DFT results

| Crystal | System | Method | Remark | Result |
|---|---|---|---|---|
| single palladium atom substituted into the ruthenium lattice 2.1 Å beneath the (0001) face | - | rev-vdW-DF2 | this method missed its lab check on pure metals | reaction energy ΔE for host + Pd(s) → Pd-substituted host + Ru(s) 0.75 eV; energy change on moving the impurity to this site from an equivalent site 4.2 Å below the surface 0.31 eV |
| single tantalum atom substituted into the iridium lattice 2.2 Å beneath the (111) face | - | RPBE on rescaled rev-vdW-DF2 geometries | the same calculation in rev-vdW-DF2 missed its lab check on pure metals | reaction energy ΔE for host + Ta(s) → Ta-substituted host + Ir(s) -2.81 eV; energy change on moving the impurity to this site from an equivalent site 4.4 Å below the surface -0.62 eV |
| single substitutional Cl impurity in the surface plane of Mo(111) | structural relaxation displaces chlorine from the site | BEEF-vdW on rescaled rev-vdW-DF2 geometries | the same calculation in rev-vdW-DF2 missed its lab check on pure metals; run without spin, though it may be magnetic; metastable, as the impurity lies lower away from the site | E_sub (Cl from HCl(g) − ½H2(g), Mo to Mo(s)) -1.09 eV; energy change on moving the impurity to this site from an equivalent site 5.2 Å below the surface -5.39 eV |
| Ta-site Ir in amorphous Ru50Ta50 | site-averaged | DFT-r2SCAN | not checked against measurements; a learned potential made the glass; only 2 sites gave a value | substitutional energy with respect to bulk iridium and bulk tantalum -0.22 eV |
| Mo in place of one Si atom 0.6 Å below the Si-terminated hexagonal MoSi2(10-11) surface | - | r²SCAN+rVV10 on rescaled rev-vdW-DF2 geometries | the same calculation in rev-vdW-DF2 missed its lab check on pure metals | reaction energy ΔE for host + Mo(s) → Mo-substituted host + Si(s) 1.69 eV; energy change on moving the impurity to this site from an equivalent site 4.5 Å below the surface -0.75 eV |
| W-substituted tetragonal WSi2(112) (Si-terminated, one Si → W, site depth 4.4 Å) | - | r²SCAN+rVV10 on rescaled rev-vdW-DF2 geometries | the same calculation in rev-vdW-DF2 missed its lab check on pure metals | reaction energy ΔE for host + W(s) → W-substituted host + Si(s) 2.53 eV |
| Al in place of one Si atom in the top plane of the Si/Ti-terminated C54-TiSi2(131) surface | axes a < b < c | rev-vdW-DF2 | this method missed its lab check on pure metals | reaction energy ΔE for host + Al(s) → Al-substituted host + Si(s) 0.28 eV; energy change on moving the impurity to this site from an equivalent site 4.6 Å below the surface -0.12 eV |
| Nb-site Mo in amorphous Ni60Nb40 | site-averaged | RPBE on r²SCAN geometries | not checked against measurements; a learned potential made the glass; only 2 sites gave a value | substitutional energy with respect to bulk molybdenum and bulk niobium 0.47 eV |
| Ta in place of one Al atom in the top plane of the Al-terminated θ-CuAl2(001) surface | - | r²SCAN+rVV10 on rescaled rev-vdW-DF2 geometries | the same calculation in rev-vdW-DF2 missed its lab check on pure metals | reaction energy ΔE for host + Ta(s) → Ta-substituted host + Al(s) 1.22 eV; energy change on moving the impurity to this site from an equivalent site 4.7 Å below the surface 0.86 eV |
| As in place of one Ta atom 3.3 Å below the Si-terminated TaSi2(10-12) surface | - | BEEF-vdW on rescaled rev-vdW-DF2 geometries | the same calculation in rev-vdW-DF2 missed its lab check on pure metals; metastable, as a structure with a displaced host atom lies lower | E_form(As_Ta) with respect to AsH3(g) − 3/2 H2(g) and solid Ta 3.39 eV |
| titanium incorporated substitutionally at one lattice site 4.0 Å into ferromagnetic cobalt from its (0001) surface | - | RPBE on rescaled rev-vdW-DF2 geometries | the same calculation in rev-vdW-DF2 missed its lab check on pure metals | Ti_Co defect formation energy (μ_Ti from solid Ti, μ_Co from ferromagnetic bulk Co) -0.51 eV |
| single arsenic atom substituted into the copper lattice 1.2 Å beneath the (110) face | structural relaxation displaces arsenic from the site | BEEF-vdW on rescaled rev-vdW-DF2 geometries | the same calculation in rev-vdW-DF2 missed its lab check on pure metals | E_form(As_Cu) with respect to AsH3(g) − 3/2 H2(g) and solid Cu -0.92 eV; energy change on moving the impurity to this site from an equivalent site 3.7 Å below the surface -0.52 eV |
| Si-terminated IrSi(011) surface with one Si atom at 1.5 Å depth replaced by Cl | unit cell with b < a < c | rev-vdW-DF2 | this method missed its lab check on pure metals; metastable, as the impurity lies over 1 eV lower away from the site | E_sub (Cl from HCl(g) − ½H2(g), Si to Si(s)) 3.93 eV |
| Hf_Al in NiAl(110) (top surface layer, Al/Ni-terminated) | - | rev-vdW-DF2 | this method missed its lab check on pure metals | reaction energy ΔE for host + Hf(s) → Hf-substituted host + Al(s) 0.32 eV; energy change on moving the impurity to this site from an equivalent site 4.2 Å below the surface -0.41 eV |
| O in place of one Ti atom 2.2 Å below the TiN(100) surface | structural relaxation displaces oxygen from the site | RPBE on rescaled rev-vdW-DF2 geometries | the same calculation in rev-vdW-DF2 missed its lab check on pure metals; run without spin, though it may be magnetic | energy to replace one titanium atom with oxygen, using gaseous H2O minus H2 as the source and solid titanium as the sink 5.17 eV |
| Si-terminated PtSi(011) surface with one Si atom at 3.1 Å depth replaced by I | unit cell with b < a < c | RPBE on rescaled rev-vdW-DF2 geometries | the same calculation in rev-vdW-DF2 missed its lab check on pure metals | E_sub (I from HI(g) − ½H2(g), Si to Si(s)) 4.19 eV; energy change on moving the impurity to this site from an equivalent site 5.1 Å below the surface 0.13 eV |
| Si-terminated Mo3Si(110) surface with one Si atom at 3.2 Å depth replaced by Br | - | RPBE on rescaled rev-vdW-DF2 geometries | the same calculation in rev-vdW-DF2 missed its lab check on pure metals | E_sub (Br from HBr(g) − ½H2(g), Si to Si(s)) 5.79 eV |
| In on W's site in amorphous WN | mean over sites | DFT-r2SCAN | not checked against measurements; a learned potential made the glass | substitutional energy with respect to bulk indium and bulk tungsten 2.07 eV |
| substitutional Ga at the Zr site 1.1 Å below the Si-terminated ZrSi2(021) surface | axes c < a < b, Ga relaxes off the site | BEEF-vdW on rescaled rev-vdW-DF2 geometries | the same calculation in rev-vdW-DF2 missed its lab check on pure metals | E_form(Ga_Zr) with respect to GaH3(g) − 3/2 H2(g) and solid Zr 1.37 eV |
| Ti in place of one Si atom 2.1 Å below the Ru/Si-terminated CsCl-type RuSi(110) surface | - | r²SCAN+rVV10 on rescaled rev-vdW-DF2 geometries | the same calculation in rev-vdW-DF2 missed its lab check on pure metals | reaction energy ΔE for host + Ti(s) → Ti-substituted host + Si(s) -1.23 eV; energy change on moving the impurity to this site from an equivalent site 4.2 Å below the surface -0.14 eV |
| Pt_Rh in RhAl(110) (Al/Rh-terminated, site depth 0.2 Å) | - | rev-vdW-DF2 | this method missed its lab check on pure metals | reaction energy ΔE for host + Pt(s) → Pt-substituted host + Rh(s) -0.46 eV; energy change on moving the impurity to this site from an equivalent site 4.3 Å below the surface -0.74 eV |
| single Sb-for-Al substitution in the terminating Al plane of Al3Ti(110) | - | BEEF-vdW on rescaled rev-vdW-DF2 geometries | the same calculation in rev-vdW-DF2 missed its lab check on pure metals | E_form(Sb_Al) with respect to SbH3(g) − 3/2 H2(g) and solid Al -2.04 eV; energy change on moving the impurity to this site from an equivalent site 5.4 Å below the surface -1.14 eV |
| Mo in place of one Ti atom 4.5 Å below the Ti(0001) surface | - | BEEF-vdW on rescaled rev-vdW-DF2 geometries | the same calculation in rev-vdW-DF2 missed its lab check on pure metals; magnetic, but relaxed without spin; run without spin, though it may be magnetic | reaction energy ΔE for host + Mo(s) → Mo-substituted host + Ti(s) 0.45 eV |
| C-doped stepped Rh(211) (one dopant atom on the Rh site 2.2 Å below the surface) | structural relaxation displaces carbon from the site | rev-vdW-DF2 | this method missed its lab check on pure metals; metastable, as a structure with a displaced host atom lies lower | substitution energy of C for Rh (C referenced to gas-phase CH4 minus 2 H2, Rh to solid Rh) 2.25 eV; energy change on moving the impurity to this site from an equivalent site 4.5 Å below the surface -1.26 eV |
| O in place of one Pd atom 2.3 Å below the Pd(111) surface | O relaxes off the site | RPBE on rescaled rev-vdW-DF2 geometries | the same calculation in rev-vdW-DF2 missed its lab check on pure metals | energy to replace one palladium atom with oxygen, using gaseous H2O minus H2 as the source and solid palladium as the sink 3.27 eV; energy change on moving the impurity to this site from an equivalent site 4.5 Å below the surface -0.24 eV |
| Si_Al in CoAl(110) (top surface layer, Al/Co-terminated) | - | rev-vdW-DF2 | this method missed its lab check on pure metals | reaction energy ΔE for host + Si(s) → Si-substituted host + Al(s) -0.31 eV; energy change on moving the impurity to this site from an equivalent site 4.1 Å below the surface -0.23 eV |
| Hf_Si in NiSi(111) (Ni/Si-terminated, site depth 4.9 Å) | unit cell with b < a < c | BEEF-vdW on rescaled rev-vdW-DF2 geometries | the same calculation in rev-vdW-DF2 missed its lab check on pure metals | reaction energy ΔE for host + Hf(s) → Hf-substituted host + Si(s) 0.43 eV |
| Pd-site Pb in amorphous Pd78Cu6Si16 | site-averaged | RPBE on r²SCAN geometries | not checked against measurements; a learned potential made the glass | substitutional energy with respect to bulk lead and bulk palladium 0.57 eV |
| Re on Ti's site in amorphous Ti42C17N41 | mean over sites | PBEsol on r²SCAN geometries | not checked against measurements; a learned potential made the glass | substitutional energy with respect to bulk rhenium and bulk titanium 3.13 eV |
| substitutional N at the Si site 0.7 Å below the Si/Ti-terminated TiSi(210) surface | axes b < c < a, N relaxes off the site | BEEF-vdW on rescaled rev-vdW-DF2 geometries | the same calculation in rev-vdW-DF2 missed its lab check on pure metals | E_form(N_Si) with respect to NH3(g) − 3/2 H2(g) and solid Si 1.36 eV; energy change on moving the impurity to this site from an equivalent site 5.0 Å below the surface -0.25 eV |
| Au on Ta's site in amorphous Ta50Si20N30 | mean over sites | PBEsol on r²SCAN geometries | not checked against measurements; a learned potential made the glass | substitutional energy with respect to bulk gold and bulk tantalum 2.09 eV |
| substitutional Ti at the Ru site 1.3 Å below the Al-terminated RuAl(100) surface | - | BEEF-vdW on rescaled rev-vdW-DF2 geometries | the same calculation in rev-vdW-DF2 missed its lab check on pure metals | reaction energy ΔE for host + Ti(s) → Ti-substituted host + Ru(s) 0.71 eV; energy change on moving the impurity to this site from an equivalent site 4.3 Å below the surface 0.76 eV |